First-principles data

Calculations on Ga4PAs3 (space group P3m1) with r²SCAN yield an atomic volume of 22.1 Å^3/atom.
Calculations on SnAg2Mn (space group Fm-3m) with revPBE+SOC yield a theoretical E_gap of 0.00 eV.
With PET-MAD-S 1.6 (machine-learned potential), we obtain for Cd6S2SeTe3 (space group Cm) (-1% biaxial strain in the (001) plane) an E_strained − E_unstrained of 1.038 meV per atom and an average in-plane normal stress (+ tensile, − compressive) of -0.552 GPa.
With PBE, we obtain for Ge2SiN4 (space group Cc) (at 16 GPa) an electron effective mass of 0.40 m₀.